When Ir$_{3}$Ga$_{2}$S$_{2}$ (R-3m, rhombohedral) is calculated with r2SCAN+rVV10, with independent particles, the film extinction coefficient at 193 nm is 1.97, the index of refraction of the film at 193 nm is 1.71 and the film thickness required to reach an optical density of 3 at 193 nm is 55 nm.

We ran r2SCAN on monoclinic Ca$_{2}$Nb$_{2}$O$_{7}$ and found that its calculated density is 4.49 g/cm3, its energy relative to the most stable decomposition products is -20 meV/atom and its atomization energy per atom is 6.56 eV atom⁻¹. In experiments on it, the density is 4.39 g/cm³.